First-principles data

Compound & Space group & System & Functional & Remark & Result \\
\hline
normal spinel magnesium orthostannate & - & - & r²SCAN & - & lowest Γ-point phonon frequency excluding acoustic modes (imaginary reported as negative) 156.5 cm⁻¹; lattice thermal conductivity at 300 K, averaged over x, y and z 28.72 W/m-K; average κ$_{L}$ at 300 K (isotopically pure) 30.05 W/m-K \\
ZrIr2Zn & P4/mmm & -1.5% biaxial strain in the (110) plane & HSE12s & - & lowest Γ-point phonon frequency excluding acoustic modes (imaginary reported as negative) 133.3 cm⁻¹ \\
Fe$_{3}$Si (triiron silicide) & Fm-3m & - & HSE06 & doubtful: the run may have ended in a false, metastable or unconverged electronic or spin state & lowest Γ-point phonon frequency excluding acoustic modes (imaginary reported as negative) 211.2 cm⁻¹ \\
AcTlSe2 & R-3m & - & PBEsol & - & lowest Γ-point phonon frequency excluding acoustic modes (imaginary reported as negative) 39.76 cm⁻¹; average ε$_{∞}$ 7.658; direction-averaged n(0) 2.767; optical anisotropy Δn (n$_{e}$ − n$_{o}$) -0.015 \\
Nb7Au & P4/mmm & - & PBEsol & - & lowest Γ-point phonon frequency excluding acoustic modes (imaginary reported as negative) 94.75 cm⁻¹ \\
FeB-type hafnium monosilicide & Pnma & - & r²SCAN & - & lowest Γ-point phonon frequency excluding acoustic modes (imaginary reported as negative) 110.2 cm⁻¹ \\
La$_{3}$As$_{2}$O & Immm & - & SevenNet-0 (machine-learned potential) & - & lowest Γ-point phonon frequency excluding acoustic modes (imaginary reported as negative) -132.8 cm⁻¹ \\
Rb$_{3}$Li$_{2}$I$_{5}$ & Immm & - & PBEsol & - & lowest Γ-point phonon frequency excluding acoustic modes (imaginary reported as negative) 23.71 cm⁻¹; average ε$_{∞}$ 3.441; direction-averaged n(0) 1.855 \\
Cs$_{2}$Cd$_{2}$SSe$_{2}$ & C2/m & +1% biaxial strain in the (100) plane & PBEsol & - & lowest Γ-point phonon frequency excluding acoustic modes (imaginary reported as negative) 25.41 cm⁻¹ \\
Nb$_{2}$C (diniobium carbide) & P-3m1 & -2.4% uniaxial strain along [0001] & r²SCAN & - & lowest Γ-point phonon frequency excluding acoustic modes (imaginary reported as negative) 156.7 cm⁻¹ \\
MgIn2SnAs4 & I-42m & - & PBE0+SOC & - & lowest Γ-point phonon frequency excluding acoustic modes (imaginary reported as negative) 62.69 cm⁻¹ \\
Ga$_{7}$P$_{2}$Bi$_{2}$Sb$_{3}$ & R3m & - & PBEsol & - & lowest Γ-point phonon frequency excluding acoustic modes (imaginary reported as negative) 23.07 cm⁻¹ \\
CuGa$_{3}$As$_{2}$Te$_{2}$ & P-4m2 & +0.5% biaxial strain in the (110) plane & PBEsol & - & lowest Γ-point phonon frequency excluding acoustic modes (imaginary reported as negative) 48.03 cm⁻¹ \\
L12 HfPt$_{3}$ & - & -2.25% biaxial strain in the (001) plane & r²SCAN & - & lowest Γ-point phonon frequency excluding acoustic modes (imaginary reported as negative) 106.2 cm⁻¹ \\
Ba2GaAl & R3m & +1.5% biaxial strain in the (0001) plane & PET-OMat-S (machine-learned potential) & - & lowest Γ-point phonon frequency excluding acoustic modes (imaginary reported as negative) 48.79 cm⁻¹ \\
Cd$_{2}$Zn$_{3}$S$_{3}$Se$_{2}$ & R3m & - & Stillinger-Weber (force field) & - & lowest Γ-point phonon frequency excluding acoustic modes (imaginary reported as negative) 44.32 cm⁻¹ \\